Computed values

compound  space group  method  result
PbCrF4  I4/mcm  HSE06 hybrid DFT  calculated E_g (direct) 3.69 eV; calculated E_gap with SO coupling 3.11 eV
WMo5  Cmmm  r2SCAN meta-GGA  mean imaginary part of the interband dielectric function from 800 to 2500 nm 20